Simulation summary

Compound; System; Functional; Remark; Shift of the electron barrier (positive if the effective work function rises) [eV]
interstitial O atom in a TiN(111)/amorphous HfO2/TiN(111) structure with 5.2 O/nm² added; distance to the outermost electrode plane 1.3 Å, interface 2, sheet density 8.6×10¹³ cm⁻²; HSE06; "one site in one model; the defect moves or rebonds away from this site; includes a wider rearrangement of the stack; run without spin; only its sign was checked against measurements"; 0.41